DFT results

Compound, System, Method, Remark, 0 K thermochemical limit for the reaction [eV]
polar dissociation of an isolated CH2FCF2 molecule to C2HF3⁺ and H⁻ by electron impact, "parent molecule: 1,1,2-trifluoroethyl radical", PBE0-D3(BJ)//ωB97X-D3(BJ), not checked against measurements, 11.05
InH3⁻ + C2H4⁺ ion-pair channel of gas-phase InH3(C2H4) under electron impact, -, r2SCAN-D4//ωB97X-D3(BJ), not checked against measurements, 9.87
GeS⁺ + S + 2e⁻ channel in electron ionization of gaseous GeS2, -, ωB97M-V//ωB97X-D3(BJ), not checked against measurements, 12.47
PdI⁺ + I + 2e⁻ channel in electron ionization of gaseous PdI2, -, ωB97M-V//ωB97X-D3(BJ), "not checked against measurements; unsure, as CCSD(T) disagrees; includes a large, rough spin-orbit shift; a ground state's spin is unsure", 9.97
gas-phase dissociative electron attachment e⁻ + 4-CF3C6H4NH2 → C6H6N (SMILES Nc1cc[c]cc1) + CF3⁻, parent molecule: 4-(trifluoromethyl)aniline, ωB97M-V//ωB97X-D3(BJ), not checked against measurements, 3.11
the gas-phase ion-pair formation e⁻ + GeCpMe3 → GeMe3⁺ + Cp⁻ + e⁻, -, PBE0-D3(BJ)//ωB97X-D3(BJ), not checked against measurements, 7.23
dissociative electron capture by CBr yielding C⁻ + Br in the gas phase, -, ωB97M-V//ωB97X-D3(BJ), not checked against measurements, 1.99
gas-phase dissociative electron attachment e⁻ + Mo(EtCp)(CO)2(NO) → Mo(EtCp)(CO)2⁻ + NO, -, ωB97M-V//ωB97X-D3(BJ), not checked against measurements, 1.64
the gas-phase dissociative ionization e⁻ + SnEtCl → SnCl⁺ + C2H5 + 2 e⁻, -, ωB97M-V//ωB97X-D3(BJ), not checked against measurements, 9.31
gas-phase dissociative ionization e⁻ + Rh(CO)(CNMe) → Rh(CO)⁺ + CNMe + 2 e⁻, CNMe: methyl isocyanide, PBE0-D3(BJ)//ωB97X-D3(BJ), not checked against measurements, 9.67
the gas-phase dissociative electron attachment e⁻ + Rh(OMe)3 → Rh(OMe)2⁻ (rearranged) + OCH3, -, PBE0-D3(BJ)//ωB97X-D3(BJ), not checked against measurements, 0.45
gas-phase dissociative electron attachment e⁻ + InH(NMe2) → In(NMe2) + H⁻, -, ωB97M-V//ωB97X-D3(BJ), not checked against measurements, 0.34
gas-phase W(CO)3⁺ production via e⁻ + W(CO)3(PH3) → W(CO)3⁺ + PH3 + 2e⁻, -, PBE0-D3(BJ)//ωB97X-D3(BJ), not checked against measurements, 9.74
MoCl3⁺ + I + 2e⁻ channel in electron ionization of gaseous MoCl3I, -, CCSD(T)//ωB97X-D3(BJ), not checked against measurements; some of this molecule's thresholds have a large triples correction, 11.06
reaction SiOFBr(g) + e⁻ → SiOF⁻(g) + Br(g), -, CCSD(T)//ωB97X-D3(BJ), not checked against measurements, 0.70
the gas-phase dissociative electron attachment e⁻ + GaMe2(NMe2) → GaMe(NMe2)⁻ + CH3, -, ωB97M-V//ωB97X-D3(BJ), not checked against measurements, 2.02
gas-phase dissociative ionization e⁻ + YCl2(SMe) → YCl(SMe) + Cl⁺ + 2 e⁻, -, r2SCAN-D4//ωB97X-D3(BJ), not checked against measurements, 18.41
the gas-phase dissociative ionization e⁻ + tBuI → CH3CICH3 + CH3⁺ + 2 e⁻, parent molecule: tert-butyl iodide, PBE0-D3(BJ)//ωB97X-D3(BJ), -, 13.52
reaction IrF(CO)3(g) + e⁻ → Ir(CO)3⁻(g) + F(g), -, r2SCAN-D4//ωB97X-D3(BJ), not checked against measurements, 1.95
Br⁻ + Pd channel in DEA to gaseous PdBr, -, PBE0-D3(BJ)//ωB97X-D3(BJ), not checked against measurements, -0.72
the gas-phase ion-pair formation e⁻ + IrO(OH) → IrO⁺ + OH⁻ + e⁻, -, ωB97M-V//ωB97X-D3(BJ), not checked against measurements, 12.04
gas-phase dissociative electron attachment e⁻ + HfBr(NMe2) → HfBr⁻ + NMe2, -, ωB97M-V//ωB97X-D3(BJ), not checked against measurements; the spin-orbit correction may lower a closed shell slightly too much, 3.51
gas-phase ion-pair formation e⁻ + TaCl4(NEtMe) → TaCl3(NEtMe)⁺ + Cl⁻ + e⁻, -, B2GP-PLYP-D3(BJ)//ωB97X-D3(BJ), not checked against measurements, 6.59
the gas-phase dissociative electron attachment e⁻ + SnCl2(py) → SnCl2⁻ + pyridine, py: pyridine, ωB97M-V//ωB97X-D3(BJ), not checked against measurements, -0.59
gas-phase ion-pair formation e⁻ + Hf(NEtMe)4 → Hf(NEtMe)3⁺ (rearranged) + NEtMe⁻ + e⁻, -, ωB97M-V//ωB97X-D3(BJ), not checked against measurements, 8.41
reaction SiHFBr2(g) + e⁻ → SiHFBr⁻(g) + Br(g), -, ωB97M-V//ωB97X-D3(BJ), not checked against measurements, 1.74
the gas-phase dissociative ionization e⁻ + Sn(tBu)(NMe2) → Sn(NMe2)⁺ + tBu + 2 e⁻, -, B2GP-PLYP-D3(BJ)//ωB97X-D3(BJ), not checked against measurements, 8.18
gas-phase dissociative ionization e⁻ + SnCl4(NCMe) → SnCl3(NCMe)⁺ + Cl + 2 e⁻, NCMe: acetonitrile, ωB97M-V//ωB97X-D3(BJ), not checked against measurements, 10.16
the gas-phase dissociative electron attachment e⁻ + SiF3(OCH2CF3) → SiF2(OCH2CF3)⁻ + F, -, PBE0-D3(BJ)//ωB97X-D3(BJ), not checked against measurements, 4.32
the gas-phase dissociative ionization e⁻ + WOCl4(C2H4) → WOCl3(C2H4) + Cl⁺ + 2 e⁻, -, B2GP-PLYP-D3(BJ)//ωB97X-D3(BJ), not checked against measurements, 15.70
"electron-induced breakup of a free B(SH) molecule into atomic boron, the SH⁺ cation and 2 outgoing electrons", -, PBE0-D3(BJ)//ωB97X-D3(BJ), not checked against measurements, 14.47
gas-phase ion-pair formation e⁻ + GeEtCl2 → GeEtCl⁺ + Cl⁻ + e⁻, -, r2SCAN-D4//ωB97X-D3(BJ), not checked against measurements, 7.61